Task: estimate the r2SCAN+U result for tetragonal CuMoF8 (P4212).
Answer: total magnetic moment per atom 0.00 Bohr magnetons per atom

Q: What does DFT-PBE give for orthorhombic IrPdB (Fdd2)?
A: The total magnetic moment per atom is 0.00 Bohr magnetons per atom.

Q: What does DFT (r2SCAN) give for orthorhombic Cs3CrMn2As3 (Cmme)?
A: The total magnetic moment per atom is 0.00 Bohr magnetons per atom.

Task: estimate the hybrid DFT (HSE06) result for Rb2Zn3O4 (C2/c).
Answer: total magnetic moment per atom 0.00 Bohr magnetons per atom

Task: estimate the DFT (r2SCAN) result for hexagonal KCuF4 (P-62m).
Answer: total magnetic moment per atom 0.00 Bohr magnetons per atom

Task: estimate the r2SCAN+rVV10 result for Ar2P2S5 (I-4).
Answer: total magnetic moment per atom 0.00 Bohr magnetons per atom

Task: estimate the HSE06+D3 result for cubic CoO (Fm-3m).
Answer: total magnetic moment per atom 1.50 Bohr magnetons per atom

Q: What does r2SCAN+U give for LiCoP3O9 (P21) (remark: the magnetic order is undecided)?
A: The total magnetic moment per atom is 0.21 Bohr magnetons per atom.

Task: estimate the DFT-PBE result for monoclinic CaBeSiO4 (Cc).
Answer: total magnetic moment per atom 0.00 Bohr magnetons per atom

Task: estimate the DFT (r2SCAN) result for tetragonal MgCdSiS4 (I-4).
Answer: total magnetic moment per atom 0.00 Bohr magnetons per atom

Q: What does DFT-PBE give for ZnF2 (Fd-3m)?
A: The total magnetic moment per atom is 0.00 Bohr magnetons per atom.

Task: estimate the r2SCAN+rVV10 result for orthorhombic KEu2InSe4 (Cmmm) (remark: the magnetic order is undecided).
Answer: total magnetic moment per atom 1.73 Bohr magnetons per atom

Q: What does DFT (r2SCAN) give for LiVH4 (P4/mmm)?
A: The total magnetic moment per atom is 0.00 Bohr magnetons per atom.

Q: What does DFT-PBE give for triclinic La4Zr3O12 (P1)?
A: The total magnetic moment per atom is 0.00 Bohr magnetons per atom.

Q: What does r2SCAN+rVV10 give for trigonal Cu2As2Te3I2 (P-3m1)?
A: The total magnetic moment per atom is 0.00 Bohr magnetons per atom.

Task: estimate the DFT-PBE result for LiMg2IO6 (R3).
Answer: total magnetic moment per atom 0.00 Bohr magnetons per atom

Q: What does r2SCAN+rVV10 give for tetragonal Cs2Ag2MnTe4 (I-4m2)?
A: The total magnetic moment per atom is 0.00 Bohr magnetons per atom.

Task: estimate the r2SCAN+rVV10 result for trigonal RbLa3O4F2 (P-3m1).
Answer: total magnetic moment per atom 0.00 Bohr magnetons per atom

Q: What does DFT-PBE give for rhombohedral Zr3B4H3 (R-3m)?
A: The total magnetic moment per atom is 0.00 Bohr magnetons per atom.

Q: What does r2SCAN+rVV10 give for triclinic GeH3AsO6 (P1)?
A: The total magnetic moment per atom is 0.00 Bohr magnetons per atom.

Task: estimate the DFT (r2SCAN) result for Li3Ni4RuO8 (R-3m).
Answer: total magnetic moment per atom 0.06 Bohr magnetons per atom

Q: What does DFT (r2SCAN) give for cubic PbF2 (Fm-3m)?
A: The total magnetic moment per atom is 0.00 Bohr magnetons per atom.

Q: What does r2SCAN+U give for orthorhombic FeB2O3F2 (Cmc21)?
A: The total magnetic moment per atom is 0.00 Bohr magnetons per atom.

Q: What does r2SCANh give for orthorhombic BeScGaS4 (Pnma)?
A: The total magnetic moment per atom is 0.00 Bohr magnetons per atom.